Task: estimate the r2SCAN+rVV10 result for the reaction Si-O + NH3 → Si-NH2 + H-O of one molecule with one Si-O bond in organosilicate glass (SiCOH) with two methyl groups to three Si (modelled as Si27C18O45H54) (at one 1.64 Å bond picked for a low transition state, with the attacked Si bonded to 3 O and 1 C, and the leaving O to 2 Si at an angle of 130° to the bond, before the molecule comes) (remark: the glass is a bond-switching model).
Answer: net atomic charge on the attacked Si (Bader) 3.15 e and net Bader charge on the departing O -1.63 e

Task: estimate the r2SCAN+rVV10 result for the reaction Si-N + HCl → Si-Cl + H-N of one molecule with one Si-N bond in hydrogenated amorphous silicon carbonitride (SiCN:H) with 39% H (modelled as Si36N22C28H54) (at one 1.79 Å bond picked for a low product and as typical, with the attacked Si bonded to 4 N, and the leaving N to 3 Si at angles of 112° and 127° to the bond, before the molecule comes) (remark: the glass is a bond-switching model).
Answer: net atomic charge on the attacked Si (Bader) 3.08 e and net Bader charge on the departing N -2.32 e